DFT results

crystal  symmetry  theory  result
FeCo₃  Pmma, no. 51  r²SCAN+SOC  anisotropy constant K 0.094 MJ/m³; magnetocrystalline anisotropy energy 0.0065 meV per magnetic atom; theoretical (BH)_max 178 kJ/m³
V2Zn3  I4/mmm  r²SCAN+SOC  anisotropy constant K 0.0076 MJ/m³; magnetocrystalline anisotropy energy 0.0016 meV per magnetic atom